Computed values

gaseous triethoxyarsine (As(OEt)3), As atom (bonded to 3 O), in the isolated-molecule limit; r2SCAN on r2SCAN+rVV10 geometries; Bader charge on As in the ground state 1.69 e; Bader atomic charge q(As) in the core-hole final state, hole charge counted 1.82 e
zinc-blende GaAs (space group F-43m), P on Ga's site, charge +2, atom: As with 1 P at 2.38 Å and 3 Ga at 2.53 Å, 2.4 Å from the defect; r2SCAN meta-GGA; ground-state Bader charge of As -0.37 e; As Bader charge variation ΔQ with respect to the perfect lattice 0.30 e